We ran HSE06-D3(BJ) on r2SCAN+rVV10 geometries on a parallel bilayer of CdCl2 midway between AbC AbC and AbC BcA stacking (stacking written from the bottom layer up, anion sites capitalized) (remark: not checked against measurements; sensitive to the layer spacing, which this method didn't relax) and found that its ΔE_stack vs. AbC AbC is 14.82 meV per unit cell.